DFT results

Formula & Space group & System & Theory & Remark & Result \\
\hline
Zr3MoN4 & Cmmm & - & LDA & - & density of states within about 0.2 eV of the Fermi energy 0.316 states/eV per atom \\
ZrBr & R-3m & on the lattice of ZrCl & optB88-vdW & doubtful & density of states within about 0.2 eV of the Fermi energy 0.158 states/eV per atom \\
LaFePtSi₂ & I4̄m2, #119 & - & r²SCAN & - & density of states within about 0.2 eV of the Fermi energy 0.418 states/eV per atom \\
B2 NiTi & - & - & rSCAN & - & density of states within about 0.2 eV of the Fermi energy 1.284 states/eV per atom; average Fermi velocity 3.548 10⁵ m/s \\
Au₃Ga & Pm3̄m, #221 & - & GGA-PBEsol & - & density of states within about 0.2 eV of the Fermi energy 0.372 states/eV per atom; average Fermi velocity 9.055 10⁵ m/s; G_VRH 11.88 GPa; E_VRH 34.72 GPa; C12 141.5 GPa; C44 14.17 GPa \\
MgNbSc₂ & Pmm2, #25 & at a pressure of 8 GPa & rSCAN & - & density of states within about 0.2 eV of the Fermi energy 1.061 states/eV per atom \\
In₃AuSn & Cm, #8 & - & GGA-PBEsol & - & density of states within about 0.2 eV of the Fermi energy 0.408 states/eV per atom \\
AlBNSb & R3m, #160 & - & PBE+D3(BJ) & - & density of states within about 0.2 eV of the Fermi energy 0.143 states/eV per atom; G_VRH 60.61 GPa; E_VRH 154.2 GPa; C11 214.0 GPa; C12 63.99 GPa; C13 49.77 GPa \\
epsilon-dititanium nitride & - & - & GGA-PBE & - & density of states within about 0.2 eV of the Fermi energy 0.501 states/eV per atom \\
KNa₃In₂Al₂ & P4̄m2, #115 & -0.5% uniaxial deformation along [110] & GGA-PBEsol & - & density of states within about 0.2 eV of the Fermi energy 0.197 states/eV per atom; total energy per atom referenced to zero strain 0.101 meV/atom; uniaxial stress (tension positive) -0.183 GPa \\
Sr₂RuSnO₆ & C2/m, #12 & - & GGA-PBE & - & density of states within about 0.2 eV of the Fermi energy 0.508 states/eV per atom; spin polarization near the Fermi level -99.88 %; largest on-site spin moment 1.394 μB \\
Y₆ZnGaC₂ & Fm3̄m, #225 & - & LDA & - & density of states within about 0.2 eV of the Fermi energy 1.169 states/eV per atom \\
SbBPAs & R3m, #160 & - & r²SCAN & - & density of states within about 0.2 eV of the Fermi energy 0.217 states/eV per atom; average Fermi velocity 13.43 10⁵ m/s \\
B2 HfIr & - & - & GGA-PBEsol & doubtful & density of states within about 0.2 eV of the Fermi energy 0.976 states/eV per atom; average Fermi velocity 5.164 10⁵ m/s \\
HgCdSeTe & R3m, #160 & - & PBE+D3 & - & density of states within about 0.2 eV of the Fermi energy 0.508 states/eV per atom; average Fermi velocity 5.075 10⁵ m/s \\
MnCoPdNi & Pmm2 & -3% biaxial strain in the (001) plane & GGA-PBE & - & density of states within about 0.2 eV of the Fermi energy 0.766 states/eV per atom; average Fermi velocity 2.842 10⁵ m/s; spin polarization near the Fermi level -54.46 %; largest on-site spin moment 3.331 μB; total energy per atom referenced to zero strain 23.80 meV/atom; mean in-plane stress (negative in compression) -9.693 GPa \\
Ge2Si & I4/mmm & - & r²SCAN & doubtful & density of states within about 0.2 eV of the Fermi energy 0.389 states/eV per atom \\
WHfS₂Se₂ & P6̄m2, #187 & - & GGA-PBE & - & density of states within about 0.2 eV of the Fermi energy 0.155 states/eV per atom \\
Ti₂Ru₄PtAl₃ & R3m, #160 & +3% uniaxial deformation along [0001] & GGA-PBE & - & density of states within about 0.2 eV of the Fermi energy 0.361 states/eV per atom; total energy per atom referenced to zero strain 9.783 meV/atom; uniaxial stress (tension positive) 7.309 GPa \\
Ta₂TiN₃ & P6̄, #174 & - & revPBE & - & density of states within about 0.2 eV of the Fermi energy 0.250 states/eV per atom \\
CrVS₄ & P6̄m2, #187 & [112̄0], [0001] shear strain component = +6.75% & r²SCAN & - & density of states within about 0.2 eV of the Fermi energy 0.150 states/eV per atom; spin polarization near the Fermi level -41.61 %; largest on-site spin moment 0.933 μB \\
Si₂GeSn & P3m1, #156 & -0.8% uniaxial deformation along [112̄0] & LDA & - & density of states within about 0.2 eV of the Fermi energy 0.073 states/eV per atom \\
NiAg & Cmmm, #65 & - & GGA-PBEsol & doubtful & density of states within about 0.2 eV of the Fermi energy 1.016 states/eV per atom; spin polarization near the Fermi level -34.30 % \\
InPbTe & R-3m & - & LDA & - & density of states within about 0.2 eV of the Fermi energy 0.129 states/eV per atom \\
ZrNbO₄ & P4̄m2, #115 & - & LDA & - & density of states within about 0.2 eV of the Fermi energy 0.635 states/eV per atom \\
SiC (carborundum) & P6̄m2, #187 & - & GGA-PBEsol & - & density of states within about 0.2 eV of the Fermi energy 0.291 states/eV per atom; average Fermi velocity 10.75 10⁵ m/s; total energy with respect to the P63mc structure 1233 meV/atom \\
VMoSe3Te & P3m1 & - & rev-vdW-DF2 & - & density of states within about 0.2 eV of the Fermi energy 0.333 states/eV per atom; spin polarization near the Fermi level -45.16 %; largest on-site spin moment 0.844 μB \\
ZrTe₂ (zirconium(IV) telluride) & - & free-standing 2D crystal, ε_xx = +1%, other strain components zero, x ∥ shortest lattice vector & LDA & - & density of states within about 0.2 eV of the Fermi energy 0.302 states/eV per atom; total energy per atom referenced to zero strain 0.793 meV/atom; 2D uniaxial stress σ (positive in tension) 0.443 N/m \\
Ge₃C & P3m1, #156 & - & PBE+D3(BJ) & - & density of states within about 0.2 eV of the Fermi energy 0.090 states/eV per atom; G_VRH 55.39 GPa; E_VRH 135.8 GPa; C11 144.2 GPa; C12 46.94 GPa; C13 36.20 GPa \\
TiWCr₂C₂ & P4mm, #99 & -0.75% uniaxial deformation along [110] & vdW-DF-cx & - & density of states within about 0.2 eV of the Fermi energy 0.598 states/eV per atom \\
PtPdSi₂ & Pmn2₁, #31 & [001], [100] shear strain component = +2.25% & GGA-PBE & - & density of states within about 0.2 eV of the Fermi energy 0.233 states/eV per atom \\
B2 ScAg & Pm-3m & - & GGA-PBEsol & - & density of states within about 0.2 eV of the Fermi energy 0.819 states/eV per atom; average Fermi velocity 4.524 10⁵ m/s \\